DFT results

When the band of the antisymmetric C-H stretch of CH3 bonded to Si (2 modes per cell) at the reacting site after the step O-H* + SiMe2(NMe2)2 → O-SiMe(NMe2)2* + CH4 on α-cristobalite SiO2(101) slab bearing 4.9 single silanols (≡Si-OH) per square nanometer of surface (cell area 1.6 nm²) is calculated with GGA-PBEsol (remark: such values missed their lab check in r2SCAN+rVV10; the product may have lower forms), the intensity-weighted band centre (harmonic) is 3035 cm⁻¹.

When the band of the symmetric N-H stretch of NH2 bonded to Si (3 modes per cell) at the reacting site before the step N-H* + SiMe3(NMe2) → N-SiMe3* + HNMe2 on Si(100)-(2×1) surface made up of H–Si–Si–NH2 dimers with all NH2 groups on one side of the row (cell area 1.2 nm²) is calculated with GGA-PBEsol, the intensity-weighted band centre (harmonic) is 3391 cm⁻¹.

We ran PBEsol at r2SCAN's lattice on a carbon-for-oxygen substitution paired with a tin-for-hafnium substitution in monoclinic HfO2 (P2_1/c) (charge +4, at a 3-fold site of O, C1 symmetry, local vibrational mode: the 3rd highest of 3, mostly of atoms other than the defect's C) (remark: its lab check passed, but had no case like this) and found that its vibrational frequency in the harmonic approximation is 1065 cm⁻¹.

We ran GGA-PBEsol on the band of the antisymmetric N-H stretch of hydrogen-bonded NH2 bonded to Si (6 modes per cell) on (10-10) face of beta-Si3N4 carrying 4.5 NH2 sites and 4.5 NH sites per nm² (cell area 1.3 nm²) (remark: such values missed their lab check in r2SCAN+rVV10) and found that its intensity-weighted band centre (harmonic) is 3438 cm⁻¹.